DFT results

r²SCAN+rVV10 gives PtIn16Ga15Sb32 [I-4m2] a B_0 of 50 GPa.